First-principles data

With ωB97M-V//ωB97X-D3(BJ), we obtain for the reaction IrCl₂⁺(g) → IrCl(g) + Cl⁺(g) (remark: not checked against measurements) an energy of dissociation at 0 K of 6.83 eV.

Calculations on the gas-phase dissociation Ru(CO)3(NMe3)⁻ → Ru(CO)3⁻ + NMe3 with ωB97M-V//ωB97X-D3(BJ) (remark: not checked against measurements) yield an energy of dissociation at 0 K of 0.52 eV.

Calculations on the gas-phase dissociation PhNMe2⁺ → Ph + NMe2⁺ (parent molecule: N,N-dimethylaniline) with ωB97M-V//ωB97X-D3(BJ) (remark: not checked against measurements; a ground state's spin is unsure; the ion is taken intact, though it has a lower isomer) yield an energy of dissociation at 0 K of 5.70 eV.

With ωB97M-V//ωB97X-D3(BJ), we obtain for the gas-phase dissociation Hf(MeCp)2Me(OMe)⁺ → Hf(MeCp)2Me + OCH3⁺ (rearranged) (remark: not checked against measurements) an energy of dissociation at 0 K of 4.27 eV.

With ωB97M-V//ωB97X-D3(BJ), we obtain for the gas-phase dissociation Ir(N2)⁺ → Ir + N2⁺ (remark: not checked against measurements) an energy of dissociation at 0 K of 8.74 eV.

With ωB97M-V//ωB97X-D3(BJ), we obtain for loss of PH₃⁺ from gaseous W(CO)₂(PH₃)⁺ to leave neutral W(CO)₂ (remark: not checked against measurements; a ground state's spin is unsure) an energy of dissociation at 0 K of 4.84 eV.

With ωB97M-V//ωB97X-D3(BJ), we obtain for the Ni(PF₃)⁻ + PF₃ dissociation channel of gas-phase Ni(PF₃)₂⁻ (remark: not checked against measurements; the double hybrid and the other functionals disagree) an energy of dissociation at 0 K of 1.71 eV.

With ωB97M-V//ωB97X-D3(BJ), we obtain for the gas-phase dissociation AlCl2(OCH2CF3)⁺ → AlCl(OCH2CF3)⁺ (rearranged) + Cl (remark: not checked against measurements) an energy of dissociation at 0 K of 1.20 eV.

With ωB97M-V//ωB97X-D3(BJ), we obtain for the gas-phase dissociation Si(NEt2)2⁺ → Si(NEt2)⁺ + NEt2 (remark: not checked against measurements) an energy of dissociation at 0 K of 2.23 eV.

Calculations on anion dissociation (GaCl₂(OSiH₃)⁻ → GaCl(OSiH₃)⁻ + Cl, gas phase) with ωB97M-V//ωB97X-D3(BJ) (remark: not checked against measurements) yield an energy of dissociation at 0 K of 2.92 eV.

Calculations on removal of a neutral N₂ fragment from Ni(CO)₃(N₂)⁺ in vacuum to leave Ni(CO)₃⁺ with ωB97M-V//ωB97X-D3(BJ) (remark: not checked against measurements; far from the other functionals; the double hybrid and the other functionals disagree) yield an energy of dissociation at 0 K of 0.36 eV.

With ωB97M-V//ωB97X-D3(BJ), we obtain for removal of a neutral NH₃ fragment from AlCl(NH₃)⁺ in vacuum to leave AlCl⁺ (remark: not checked against measurements) an energy of dissociation at 0 K of 2.37 eV.

With ωB97M-V//ωB97X-D3(BJ), we obtain for the breakup of the free negative ion WCl(OH)⁻ into W(OH) and Cl⁻ fragments (remark: not checked against measurements; a ground state's spin is unsure) an energy of dissociation at 0 K of 2.46 eV.

Calculations on anion dissociation (CoH₂F⁻ → CoH₂⁻ + F, gas phase) with ωB97M-V//ωB97X-D3(BJ) (remark: not checked against measurements; unsure, as CCSD(T) disagrees; a structure keeps a stray imaginary mode) yield an energy of dissociation at 0 K of 4.94 eV.

Calculations on the breakup of the free negative ion NbOCl₃⁻ into NbOCl₂ and Cl⁻ fragments with ωB97M-V//ωB97X-D3(BJ) (remark: not checked against measurements) yield an energy of dissociation at 0 K of 3.14 eV.

With ωB97M-V//ωB97X-D3(BJ), we obtain for gas-phase cleavage of the parent ion CH₂F₂⁺ into the fragment ion CH₂F⁺ and atomic F (remark: not checked against measurements) an energy of dissociation at 0 K of 1.65 eV.

With ωB97M-V//ωB97X-D3(BJ), we obtain for the gas-phase dissociation B(NMe2)2⁺ → B(NMe2) + NMe2⁺ (remark: not checked against measurements; a ground state's spin is unsure; the ion is taken intact, though it has a lower isomer) an energy of dissociation at 0 K of 7.16 eV.

Calculations on the gas-phase dissociation ZnCl(Me-amd)⁻ → ZnCl + Me-amd⁻ (Me-amd: N,N'-dimethylacetamidinato) with ωB97M-V//ωB97X-D3(BJ) (remark: not checked against measurements) yield an energy of dissociation at 0 K of 2.10 eV.

Calculations on CH₂FCH₂⁻(g, loosely bound complex) → C₂H₄(g) + F⁻(g) (parent molecule: 2-fluoroethyl radical) with ωB97M-V//ωB97X-D3(BJ) (remark: not checked against measurements) yield an energy of dissociation at 0 K of 0.48 eV.

With ωB97M-V//ωB97X-D3(BJ), we obtain for the gas-phase dissociation GaBr3(SMe2)⁺ → GaBr2(SMe2) + Br⁺ (remark: not checked against measurements) an energy of dissociation at 0 K of 6.07 eV.

With ωB97M-V//ωB97X-D3(BJ), we obtain for the gas-phase dissociation Si(OH)2(OEt)⁺ → Si(OH)2⁺ + OEt (remark: not checked against measurements; a structure keeps a stray imaginary mode) an energy of dissociation at 0 K of 5.48 eV.

Calculations on the gas-phase dissociation Rh(NMe2)3⁺ → Rh(NMe2)2 + NMe2⁺ with ωB97M-V//ωB97X-D3(BJ) (remark: not checked against measurements; a structure keeps a stray imaginary mode; a ground state's spin is unsure; the ion is taken intact, though it has a lower isomer) yield an energy of dissociation at 0 K of 4.25 eV.

With ωB97M-V//ωB97X-D3(BJ), we obtain for the gas-phase dissociation SiCl3(StBu)⁻ (in loosely held pieces) → SiCl3⁻ + StBu (remark: not checked against measurements) an energy of dissociation at 0 K of 1.87 eV.

With ωB97M-V//ωB97X-D3(BJ), we obtain for the gas-phase dissociation CH2NH2⁻ → NH2CH + H⁻ (parent molecule: aminomethyl radical) (remark: not checked against measurements; the ion is at best metastable) an energy of dissociation at 0 K of 1.76 eV.